Simulation summary

cubic ordered W0.5Mo0.5 (Fd-3m) / DFT (r2SCAN) / net spin moment 0.00 μB/atom
TiTaB4 (P6/mmm) / DFT (r2SCAN) / net spin moment 0.00 μB/atom
orthorhombic CsBaPS4 (Pnma) / DFT (r2SCAN) / net spin moment 0.00 μB/atom
orthorhombic NaLa(CO3)2 (Pmc21) / hybrid DFT (HSE06) / net spin moment 0.00 μB/atom
monoclinic Ga24SnSi5O48 (P2/m) / r2SCANh / net spin moment 0.00 μB/atom
orthorhombic Te2SO7 (Pmn21) / r2SCAN+rVV10 / net spin moment 0.00 μB/atom
HgH10C6O2 (P21/c) / r2SCAN+rVV10 / net spin moment 0.00 μB/atom
orthorhombic Mg2CdS3 (Cmc21) / DFT (r2SCAN) / net spin moment 0.00 μB/atom
monoclinic SrBi2O4 (C2/m) / DFT (r2SCAN) / net spin moment 0.00 μB/atom
monoclinic Na3InS3 (C2/c) / r2SCAN+rVV10 / net spin moment 0.00 μB/atom
AlB2-type beryllium diboride / DFT (r2SCAN) / net spin moment 0.00 μB/atom
Mg4Al6O12Se (I-43m) / DFT (r2SCAN) / net spin moment 0.00 μB/atom
Hf15TaC8N8 (P1) / DFT (r2SCAN) / net spin moment 0.00 μB/atom
hexagonal U2Co3Al (P63/mmc) / DFT (r2SCAN) / net spin moment 0.00 μB/atom
orthorhombic Rh3B (Pnma) / DFT (r2SCAN) / net spin moment 0.11 μB/atom
tetragonal CuCdF4 (I4/mcm) / DFT (r2SCAN) / net spin moment 0.00 μB/atom
rhombohedral LaGaTe2 (R-3m) / HSE06+D3 / net spin moment 0.00 μB/atom
orthorhombic CoPd2 (Immm) / DFT (r2SCAN) / net spin moment 0.91 μB/atom
tetragonal barium orthotitanate (I4/mmm) / r2SCAN+rVV10 / net spin moment 0.00 μB/atom
trigonal magnesium iodate (P3) / r2SCAN+rVV10 / net spin moment 0.00 μB/atom
tetragonal La3In4Ge (I4/mcm) / r2SCAN+rVV10 / net spin moment 0.00 μB/atom
Ruddlesden-Popper SrLa2Al2O7 / DFT (r2SCAN) / net spin moment 0.00 μB/atom
Ga2GeSe (I-42d) / r2SCANh / net spin moment 0.00 μB/atom
orthorhombic aluminum molybdate / hybrid DFT (HSE06) / net spin moment 0.00 μB/atom